Crystal	Symmetry	System	Functional	Remark	Result
Au3CuAg2	C2/m	uniaxial [010] strain of +3%	GGA-PBEsol	-	frequency of the lowest Γ-point optical mode (negative values denote imaginary frequencies) 63.95 cm-1
MgHgSn2P4	I-4	uniaxial [001] strain of -0.8%	r²SCAN	-	frequency of the lowest Γ-point optical mode (negative values denote imaginary frequencies) 52.60 cm-1
Ba2STe	R3m	-	GGA-PBEsol	-	frequency of the lowest Γ-point optical mode (negative values denote imaginary frequencies) 69.52 cm-1; lattice thermal conductivity at 300 K, averaged over x, y and z 2.436 W/(m·K); lattice thermal conductivity κ_⊥ (normal to c) at 300 K 2.316 W/(m·K); lattice contribution to the c-axis thermal conductivity at 300 K 2.676 W/(m·K); lattice thermal conductivity (κ_xx + κ_yy + κ_zz)/3 at 300 K with one isotope per element 2.458 W/(m·K)
Cd3Sb2	P-3m1	-	PET-MAD-S 1.6 (machine-learned potential)	-	frequency of the lowest Γ-point optical mode (negative values denote imaginary frequencies) 46.44 cm-1
BeZn3Te4	P-4m2	+2.4% isotropic strain within the (100) plane	r²SCAN	-	frequency of the lowest Γ-point optical mode (negative values denote imaginary frequencies) 51.35 cm-1; average high-frequency dielectric constant 7.632; mean long-wavelength refractive index 2.763
Pb2Cd2S3Te	Cm	uniaxial [010] strain of -0.8%	GGA-PBEsol	doubtful: this method may have relaxed the cell to another structure than the given one	frequency of the lowest Γ-point optical mode (negative values denote imaginary frequencies) 42.44 cm-1
BaCaPbBi	Pmmm	-	PET-OMAD-S (machine-learned potential)	-	frequency of the lowest Γ-point optical mode (negative values denote imaginary frequencies) 43.06 cm-1
cubic perovskite RbCaCl3	-	-	PET-MAD-S 1.6 (machine-learned potential)	-	frequency of the lowest Γ-point optical mode (negative values denote imaginary frequencies) 23.66 cm-1
K2NaZnF6	I4/m	-	GGA-PBEsol	-	frequency of the lowest Γ-point optical mode (negative values denote imaginary frequencies) 21.86 cm-1
TiZn2Sn	P4/mmm	-	PET-OMAD-S (machine-learned potential)	-	frequency of the lowest Γ-point optical mode (negative values denote imaginary frequencies) 109.5 cm-1
Sb3GaN2As2	Amm2	-	PET-OMAD-S (machine-learned potential)	-	frequency of the lowest Γ-point optical mode (negative values denote imaginary frequencies) -131.8 cm-1
LiO2Cl	Cmcm	at 3 GPa	PET-OMat-S+D3(BJ) (machine-learned potential)	-	frequency of the lowest Γ-point optical mode (negative values denote imaginary frequencies) 61.93 cm-1
AgZnCl3	Cmc2_1	-	HSE06+D3(BJ)	-	frequency of the lowest Γ-point optical mode (negative values denote imaginary frequencies) 17.60 cm-1
GaAlSb2	Pmm2	-	r²SCAN	-	frequency of the lowest Γ-point optical mode (negative values denote imaginary frequencies) 47.36 cm-1; lattice thermal conductivity at 300 K, averaged over x, y and z 35.35 W/(m·K); lattice thermal conductivity (κ_xx + κ_yy + κ_zz)/3 at 300 K with one isotope per element 36.03 W/(m·K)
Ca2GeO4	Pbam	-	r²SCAN	-	frequency of the lowest Γ-point optical mode (negative values denote imaginary frequencies) 59.09 cm-1; average high-frequency dielectric constant 3.698; mean long-wavelength refractive index 1.923
Sr2RuGa	R3m	+1.5% isotropic strain within the (0001) plane	rev-vdW-DF2	-	frequency of the lowest Γ-point optical mode (negative values denote imaginary frequencies) 74.49 cm-1